SrCaGe(001) (Pnma) covered by Gd2BiO2(001) (I4/mmm) was studied in r²SCAN+rVV10 with HSE06 band edges (remark: this method failed a lab check: a barrier's change between two metals on one substrate; 4f levels left out), where its Φ_Bn equals 0.62 eV and its Φ_Bp equals 0.24 eV.
ZnSnP2(110) (I-42d)/BeTe(110) (F-43m) was studied in r²SCAN+rVV10 with HSE06 band edges (remark: not checked against measurements), where its valence band discontinuity ΔE_v (positive if higher in ZnSnP2) equals -0.08 eV and its conduction band discontinuity ΔE_c (positive if higher in ZnSnP2) equals -0.75 eV.
TiIr on β-Ga2O3(001) was studied in r2SCAN, where its interfacial energy equals -1.52 J m⁻².
Within r²SCAN+rVV10, ZrSSe on In2Se3-up is found to have an interlayer adhesion energy of 13.74 meV Å⁻², a vdW gap width of 3.393 angstrom and a dipole-induced potential step at the interface of 0.018 eV.